{"formula": "SiGe7", "sg": "P-4m2", "case": "external pressure of 4 GPa", "xc": "r²SCAN", "remark": "without LO-TO splitting", "highest phonon wavenumber at q = 0 (without LO–TO splitting) [cm-1]": 419}
{"formula": "AgAl4", "sg": "R-3m", "case": "+2% uniaxial strain along [11-20], other dimensions held", "xc": "GGA-PBEsol", "remark": "without LO-TO splitting", "highest phonon wavenumber at q = 0 (without LO–TO splitting) [cm-1]": 325}
{"formula": "Mg3ZnSeTe3", "sg": "Cm", "case": "+0.75% biaxial strain in the (100) plane", "xc": "DSH", "calculated minimum direct energy gap [eV]": 3.094}
{"formula": "NbWO4", "sg": "Imm2", "xc": "SOGGA", "heat of formation [eV per atom]": -1.97}
{"formula": "Cd4MgS5", "sg": "R3m", "xc": "optB88-vdW", "calculated bandgap energy [eV]": 1.24}
{"formula": "CdNiC2O6", "sg": "R-3", "case": "+2% biaxial strain in the (0001) plane", "xc": "sX-LDA", "net magnetization [μB/atom]": 0.20}
{"formula": "Ag5Pt", "sg": "Cmmm", "case": "on the lattice of Rh5Pt", "xc": "GGA-PBEsol", "density of electronic states g(E) within roughly 0.2 eV on either side of the Fermi level [states/eV per atom]": 0.241}
{"formula": "CuPS3", "sg": "P42/mnm", "case": "ε_[001] = +1.2%, uniaxial", "xc": "r²SCAN", "volume [Å3/atom]": 21.1}
{"formula": "GaIn2TeSe2", "sg": "P3m1", "xc": "HSE06+D3(BJ)", "calculated bandgap energy [eV]": 0.81}
{"formula": "Al3InAsSb3", "sg": "R3m", "case": "constrained to the GaAl3AsSb3 lattice", "xc": "r²SCAN", "remark": "without LO-TO splitting", "highest phonon wavenumber at q = 0 (without LO–TO splitting) [cm-1]": 372}
{"formula": "In2Al2P3Sb", "sg": "Pmm2", "xc": "HSE", "maximum phonon frequency at Γ (simulation cell) [cm-1]": 396.4, "In4P3Sb–Al4P3Sb mixing energy (Pmm2 endmembers as reference) [meV per atom]": 17.52}
{"formula": "Mo5V3", "sg": "P4/mmm", "case": "external pressure of 8 GPa", "xc": "HSE12s+SOC", "remark": "doubtful: the average over energy may be far from the value at the Fermi level itself, and can even change the other way", "density of electronic states g(E) within roughly 0.2 eV on either side of the Fermi level [states/eV per atom]": 0.461}